Calculated properties

compound, theory, remark, result
Ag (110) on an AgSbF₆ (110) substrate, r2SCAN+rVV10, this method failed a lab check: work of separation, ideal work of separation 0.895 J m⁻²
SrZn₂As₂ (0001) on a Sr₃GaN₃ (0001) substrate, r2SCAN+rVV10, -, ideal work of separation 1.86 J m⁻²; minimum distance across the interface d_min 2.05 angstrom; interface dipole potential 2.16 eV